Computed values

crystal  space group  method  remark  result
La3CoBi intermetallic  I4/mcm  MACE-MPA-0 (machine-learned potential)  doubtful  C44 25.72 GPa; VRH Poisson's ratio 0.327; longitudinal sound speed in the polycrystalline material 2.948 km s⁻¹; polycrystalline shear wave velocity 1.494 km s⁻¹; Debye temperature Θ_D from the average sound velocity 160.9 K
ordered Ba0.5Sr0.5MnF6  R-3m  SevenNet-l3i5 (machine-learned potential)  -  C44 17.59 GPa; maximum phonon frequency at Γ (simulation cell) 579.3 cm^-1; VRH Poisson's ratio 0.358; longitudinal sound speed in the polycrystalline material 4.175 km s⁻¹; polycrystalline shear wave velocity 1.962 km s⁻¹; Debye temperature Θ_D from the average sound velocity 273.2 K
La2Ir3Hg intermetallic  R-3m  PET-MAD-S 1.6 (machine-learned potential)  -  C44 26.75 GPa; maximum phonon frequency at Γ (simulation cell) 197.5 cm^-1; VRH Poisson's ratio 0.371; longitudinal sound speed in the polycrystalline material 3.619 km s⁻¹; polycrystalline shear wave velocity 1.640 km s⁻¹; Debye temperature Θ_D from the average sound velocity 202.1 K
Sc2InGaO6  R-3  AM05  -  C44 51.78 GPa; maximum phonon frequency at Γ (simulation cell) 611.3 cm^-1; VRH Poisson's ratio 0.296; longitudinal sound speed in the polycrystalline material 6.713 km s⁻¹; polycrystalline shear wave velocity 3.616 km s⁻¹; Debye temperature Θ_D from the average sound velocity 520.7 K